{"formula": "CaHg2Cd2O4(OH)Cl", "sg": "C2/m, #12", "xc": "HSE06+D3", "calculated minimum direct band gap [eV]": 3.27, "calculated band gap including spin-orbit coupling [eV]": 3.29, "density [g/cm3]": 6.73, "energy above the lowest-energy combination of other phases [meV per atom]": 9}
{"formula": "Sr2Pt2Al", "sg": "Fdd2", "xc": "r2SCAN meta-GGA", "density [g/cm3]": 8.17, "energy above the lowest-energy combination of other phases [meV per atom]": 15, "crystal binding energy relative to isolated atoms [eV/atom]": 4.66, "DOS(E_F) [per eV per atom]": 0.46}
{"formula": "aragonite-type LaBO3", "xc": "HSE06 hybrid DFT", "calculated band gap [eV]": 6.7}
{"formula": "Zr4W5Mo3", "sg": "R-3m", "case": "(11-23) surface", "xc": "r2SCAN meta-GGA", "surface energy σ [J/m^2]": 3.1}
{"formula": "MgCd2O3", "sg": "Cmc21, #36", "xc": "r2SCAN meta-GGA", "net magnetic moment μ [μ_B/atom]": 0.0}
{"formula": "(01-12) LiAgF6 surface", "sg": "R-3, #148", "xc": "HSE06, with the vacuum from r²SCAN+rVV10", "HSE06 electron affinity of the most stable surface [eV]": 8.36}
{"formula": "Cs2HfO2(O2)", "sg": "C2/c, #15", "xc": "HSEsol", "calculated band gap [eV]": 5.4}
{"formula": "scheelite-type YAsO4", "xc": "r²SCAN, without spin-orbit coupling, over all directions", "electron band mass [m_0]": 0.53}
{"formula": "TaV4C5", "sg": "I4/m, #87", "xc": "r2SCAN meta-GGA", "ΔH_f [eV/atom]": -0.5}
{"formula": "RbTi4O3N2", "sg": "R-3m, #166", "xc": "r²SCAN+rVV10", "fractional area of the dominant set of symmetry-equivalent faces on the Wulff polyhedron [%]": 63, "equilibrium crystal shape (ECS) elongation": 1, "equilibrium morphology sphericity": 0.63, "nanoparticle formation energy (size 5 nm) [eV/atom]": -2.318}
{"formula": "CsTlI4", "sg": "P21/c, #14", "xc": "r²SCAN+rVV10", "ΔH_f [eV/atom]": -0.9}
{"formula": "VNi20Sn2B6", "sg": "Fm-3m", "xc": "r2SCAN meta-GGA", "cell volume per atom [Å³/atom]": 10}